| crystal | symmetry | system | method | result |
|---|---|---|---|---|
| SrAsP2 | P-1 | - | HSE06 | ΔH_f -0.69 eV atom⁻¹ |
| Chevrel phase CaMo6S8 | - | B at the S position (next to 1 Ca and 3 Mo), site fraction 1/16 | PBEsol | substitution energy 4.22 eV |
| (010)-oriented MnFe2Ga surface | Immm | film 10.0 angstroms in thickness | HSE06 | electron work function 4.20 eV |
| (101)-oriented PtTe surface | P4_2/mmc | film 10.2 angstroms in thickness | PBEsol | electron work function 4.98 eV |